Within PBEsol, Sn₂GeS₃ in P-3m1, #164 is found to have a bulk modulus of 65 GPa.